DFT results

We ran PBE+D3(BJ) on In substituting for Sn in a sheet of SnO (12.5% In) and found that its workfunction is 4.50 eV.